formula	symmetry	method	remark	formation energy [eV/atom]
YAlTe2	Pm, #6	DFT (PBEsol)	-	-0.97
luzonite-type InGa3As4	-	r2SCAN meta-GGA	-	-0.42
Ag2HfBr4Cl2	C2/m, #12	DFT-LDA	-	-1.23
MnCuF6	R-3	DFT-LDA	not the ground state; doubtful: the cell isn't fully relaxed	-2.23
HgGa2Se2	R-3m, #166	DFT-LDA	doubtful: it relaxed to a cell whose proportions differ from the given one's by over 8%	-0.33
Hf4PbGeAs6	I-42m	r2SCAN meta-GGA	-	-0.65
KIrTe2	P-3m1	HSE06 hybrid DFT	-	-0.71
NaAu3TiS4	P-43m	LAK	-	-0.71
RuCuGa	P4/nmm, #129	vdW-DF-cx	doubtful: it includes the strain energy of another functional's geometry	-0.11
InAlPSb	P21/m, #11	DFT-LDA	-	-0.12
SrGeS2	R-3m, #166	DFT (PBEsol)	-	-1.14
HgZn7Se8	P3m1, #156	DFT (PBEsol)	-	-0.60
TlPSSe2	Immm, #71	r2SCAN+SOC	-	-0.29
TaAgInSn	Pmmm	OFR2	-	0.25
AlY4Ga3	P4/mmm	PET-OMat-S (machine-learned potential)	-	-0.55
Nb4Rh4Sn3Sb	P-43m, #215	r2SCAN meta-GGA	-	-0.55
CdGe2O2Br2	C2/m, #12	r2SCAN meta-GGA	doubtful: it includes the strain energy of another functional's geometry	-1.09
VW3CN3	Pmm2, #25	DFT (PBEsol)	-	-0.61
La2Pd2Si	Immm, #71	DFT (PBEsol)	-	-0.85
Pb3Si	Pmma, #51	DFT (PBEsol)	-	0.42
Ru2IrNi2Al5	P4mm, #99	r2SCAN-L	doubtful: it includes the strain energy of another functional's geometry	-0.74
Cs4KClI4	Immm, #71	MACE-MPA-0 (machine-learned potential)	-	-1.73
PtAg5	P-6m2, #187	HSE06 hybrid DFT	doubtful: it includes the strain energy of another functional's geometry	-0.02
Cu2GaAlTe2Se2	C2, #5	HSE06 hybrid DFT	-	-0.57